First-principles data

At the DFT (PBE) level, a Cu-for-Ni substitution in YNi2B2C (yttrium nickel borocarbide) (I4/mmm, no. 139) (with 10% copper) shows a N(E) within ~0.4 eV of EF of 0.434 states/eV per atom.
At the DFT (PBE) level, a P-for-Ge substitution (next to 4 Ge) in SnGe2 (P-3m1, no. 164) (1 out of 16) shows a N(E) within ~0.4 eV of EF of 0.144 states/eV per atom.
At the DFT (PBE) level, a C-for-N substitution (site 1 of 2) in HfZr2N3 (Immm, no. 71) (with 16.7% carbon) (remark: doubtful: the k-mesh, or the interpolation on it, may be too coarse) shows a N(E) within ~0.4 eV of EF of 0.284 states/eV per atom.
At the revPBE level, ordered Hf0.5Zr0.5Mo2 (F-43m, no. 216) shows a N(E) within ~0.4 eV of EF of 0.591 states/eV per atom.
According to DFT-LDA, Ta substituting for Hf (site 1 of 2) in Ca3Hf3Sn2C2 (P-4m2) (16.7% Ta) has a N(E) within ~0.4 eV of EF of 0.473 states/eV per atom.
At the revPBE level, Pt3Bi2S2 (I213, no. 199) shows a N(E) within ~0.4 eV of EF of 0.245 states/eV per atom.
At the WC level, an O-for-N substitution in Zr3CN2 (I4/mmm, no. 139) (1 out of 10) shows a N(E) within ~0.4 eV of EF of 0.252 states/eV per atom.
At the r2SCAN meta-GGA level, Ga substituting for Si (site 1 of 4) in Ge2Si2C (R3m) (25% Ga) shows a N(E) within ~0.4 eV of EF of 0.175 states/eV per atom.
At the r2SCAN meta-GGA level, Ga substituting for Al in D019 YAl3 (P63/mmc) (1 in 18) shows a N(E) within ~0.4 eV of EF of 0.309 states/eV per atom.
At the r2SCAN meta-GGA level, Ti3MoN2 (C2, no. 5) shows a N(E) within ~0.4 eV of EF of 0.667 states/eV per atom.
At the r2SCAN meta-GGA level, a Ga-for-Sn substitution in ordered Sn0.5Ge0.5 (P63mc, no. 186) (1 out of 18) shows a N(E) within ~0.4 eV of EF of 0.102 states/eV per atom.
According to r2SCAN+D3(BJ), NbW3Se3S5 (Pm, no. 6) has a N(E) within ~0.4 eV of EF of 0.356 states/eV per atom.